Computed values

[ωB97M-V//r2SCAN+rVV10] YF₃(010), reaction Y* + 3 F* + TMEDA(g) → Y vacancy + YF3(TMEDA)(g) (TMEDA = tetramethylethylenediamine) at a top Y atom (originally bonded to 8 F), 1.66 nm² slab cell (remark: not checked against measurements): overall reaction energy per atom removed = 4.34 eV
[ωB97M-V//r2SCAN+rVV10] MnCl2(10-14), reaction Mn* + 2 Cl* + NH3(g) → Mn vacancy + MnCl2(NH3)(g) at a top Mn atom (originally bonded to 5 Cl), 1.58 nm² cell (remark: not checked against measurements): overall reaction energy per atom removed = 1.99 eV
[rev-vdW-DF2//r2SCAN+rVV10] GaF3(01-12) with one added GaF3 unit, reaction Ga* + 3 F* + CH4(g) → GaF2(CH3)(g) + HF(g) at the added Ga atom (originally bonded to 6 F), 2.01 nm² cell (remark: r2SCAN+rVV10 missed its lab check on which materials etch): overall reaction energy per atom removed = 2.62 eV
[ωB97M-V//r2SCAN+rVV10] a-Al₂O₃ surface, F surface density 7.2 nm⁻², reaction Al* + 3 F* + 3 SiI4(g) → Al vacancy + AlI3(g) + 3 SiFI3(g) at a top Al atom (originally bonded to 2 O and 2 F), 1.11 nm² slab cell (remark: r2SCAN+rVV10 missed its lab check on which materials etch; one patch of a glass that a learned potential made; the surface is metastable, as it has a lower form): overall reaction energy per atom removed = 2.40 eV
[rev-vdW-DF2//r2SCAN+rVV10] NiCl₂(101̄4), reaction Ni* + 2 Cl* + NH3(g) → Ni vacancy + NiCl(NH2)(g) + HCl(g) at a top Ni atom (originally bonded to 5 Cl), 1.44 nm² slab cell (remark: r2SCAN+rVV10 missed its lab check on which materials etch; its electronic state is in doubt): overall reaction energy per atom removed = 3.64 eV
[RPBE//r2SCAN+rVV10] LaF₃(s) [P-3c1], etch reaction LaF3(s) + CH3CN(g) → LaF3(CH3CN)(g) (remark: only r2SCAN+rVV10 has a lab check's verdict): overall reaction energy per atom removed = 1.65 eV
[HSE06-D3(BJ)//r2SCAN+rVV10] CoCl₂(101̄4), reaction Co* + 2 Cl* + 2 HBr(g) → Co vacancy + CoBr2(g) + 2 HCl(g) at a top Co atom (originally bonded to 5 Cl), 1.49 nm² slab cell (remark: r2SCAN+rVV10 missed its lab check on which materials etch): overall reaction energy per atom removed = 2.73 eV
[HSE06-D3(BJ)//r2SCAN+rVV10] LiF(100), reaction Li* + F* + Ga(NMe2)3(g) → Li vacancy + Li(NMe2)(g) + GaF(NMe2)2(g) at a top Li atom (originally bonded to 5 F), 1.18 nm² slab cell (remark: r2SCAN+rVV10 missed its lab check on which materials etch): overall reaction energy per atom removed = 5.21 eV
[RPBE//r2SCAN+rVV10] defective α-AlF₃(011̄2) surface with one AlF₃ added as an ad-unit, reaction Al* + 3 F* + PMe3(g) → AlF3(PMe3)(g) at the added Al atom (originally bonded to 5 F), 1.92 nm² slab cell (remark: not checked against measurements): overall reaction energy per atom removed = 0.50 eV
[HSE06-D3(BJ)//r2SCAN+rVV10] bulk CuCl2 [C2/m], etch reaction CuCl2(s) + 2 CH3CN(g) → CuCl2(CH3CN)2(g) (remark: only r2SCAN+rVV10 has a lab check's verdict): overall reaction energy per atom removed = 0.72 eV
[HSE06-D3(BJ)//r2SCAN+rVV10] a-AlOF, reaction Al* + 3 F* + 2 HCl(g) → Al vacancy + AlFCl2(g) + 2 HF(g) at a top Al atom (originally bonded to 4 F and 2 O), after surface restructuring, in a cell of 1.39 nm² (remark: r2SCAN+rVV10 missed its lab check on which materials etch; one site of one small amorphous model): overall reaction energy per atom removed = 5.59 eV
[ωB97M-V//r2SCAN+rVV10] fluorinated (010)-oriented beta-phase Ga₂O₃, fluorine areal density 11.6×10¹⁴ cm⁻², reaction Ga* + 3 F* + Al(CH3)3(g) → Ga vacancy + GaF2(CH3)(g) + AlF(CH3)2(g) at a top Ga atom (originally bonded to 3 F and 2 O), 1.37 nm² slab cell (remark: r2SCAN+rVV10 missed its lab check on which materials etch; the surface is metastable, as it has a lower form): overall reaction energy per atom removed = 3.27 eV